Computed values

According to r2SCAN+rVV10, orthorhombic Cd3TeSe2 (Fdd2, no. 43) has a rigidity modulus of 14 GPa and an elastic modulus of 39 GPa. According to PBEsol, orthorhombic VMoC (Pna2_1, no. 33) has a rigidity modulus of 153 GPa and an elastic modulus of 391 GPa. According to r2SCAN+rVV10, tetragonal Ag2NiFeSe4 (I-4, no. 82) has a rigidity modulus of 11 GPa and an elastic modulus of 32 GPa. At the r²SCAN level, orthorhombic CsCuZrTe3 (Cmcm, no. 63) shows a rigidity modulus of 17 GPa and an elastic modulus of 42 GPa. At the r2SCAN+rVV10 level, cubic LiNiSb (F-43m, no. 216) shows a rigidity modulus of 35 GPa and an elastic modulus of 91 GPa. At the r²SCAN level, tetragonal Sr2CuScO3Se (P4/nmm, no. 129) shows a rigidity modulus of 46 GPa and an elastic modulus of 117 GPa. At the r2SCAN+rVV10 level, orthorhombic magnesium orthogermanate (Imma, no. 74) shows a rigidity modulus of 101 GPa and an elastic modulus of 251 GPa. Measurements on Mg2GeO4 (spinel, Fd-3m) find a shear modulus of 110 GPa (single crystal, 298 K). At the r2SCAN+rVV10 level, LiCoP (P-62m) shows a rigidity modulus of 75 GPa and an elastic modulus of 190 GPa. At the r²SCAN level, trigonal KSrSc6Au8Ge8 (P3m1, no. 156) shows a rigidity modulus of 37 GPa and an elastic modulus of 96 GPa. At the r2SCAN+U level, YFeGe2O7 (C2/m) shows a rigidity modulus of 29 GPa and an elastic modulus of 80 GPa. According to r2SCAN+U, Sr4HfV3O12 (Im-3m) has a rigidity modulus of 113 GPa and an elastic modulus of 283 GPa. At the r2SCAN+rVV10 level, orthorhombic Ba5Bi2Te2 (Cmcm, no. 63) shows a rigidity modulus of 11 GPa and an elastic modulus of 29 GPa. At the r2SCAN+rVV10 level, rhombohedral ScInSe2 (R-3m, no. 166) shows a rigidity modulus of 28 GPa and an elastic modulus of 71 GPa. At the PBEsol level, hexagonal Ta4C2As (P6_3/mmc, no. 194) shows a rigidity modulus of 147 GPa and an elastic modulus of 369 GPa. According to r²SCAN, orthorhombic HgSiS3 (Pnma, no. 62) has a rigidity modulus of 11 GPa and an elastic modulus of 27 GPa. At the r²SCAN level, cubic Si3B2N6 (I-43m, no. 217) shows a rigidity modulus of 88 GPa and an elastic modulus of 224 GPa.